Computed values

Crystal	System	Theory	Remark	Result
gas-phase reaction [ZnMe(OEt)]2 → 2 ZnMe(OEt)	-	a collision-limit estimate on ωB97M-V//PBE0-D3(BJ)	not checked against measurements	log10 of the upper-bound first-order rate constant (s⁻¹) in the high-pressure limit at 200 °C 2.3; log10 of the upper-bound first-order rate constant (s⁻¹) in the high-pressure limit at 300 °C 5.3; log10 of the upper-bound first-order rate constant (s⁻¹) in the high-pressure limit at 400 °C 7.4
reaction Ir(EtCp)(cod)* → Ir(cyclo[CCH2CH2CHCHCH2CH2CH])(EtCp)* + H* on Ir(111) precovered with 7.4 O per nm²	1.61 nm² cell, cod: 1,5-cyclooctadiene	rev-vdW-DF2	this method missed its lab check on clean surfaces' barriers; it binds differently on the clean surface	transition-state energy relative to that on the clean surface, both referenced to the gas phase 0.62 eV